First-principles data

Calculations on Ba4Zn (I4/m) with PET-OMAD-S (machine-learned potential) yield a formation energy of -0.04 eV/atom. With SCAN, we obtain for NbVIr2O8 (Immm) (remark: doubtful: it includes the strain energy of another functional's geometry) a formation energy of -1.89 eV/atom. With SevenNet-0 (machine-learned potential), we obtain for Th2NAsO (P3m1) a formation energy of -2.31 eV/atom. With HSE06, we obtain for ZnSb2 (Immm) a formation energy of 0.13 eV/atom.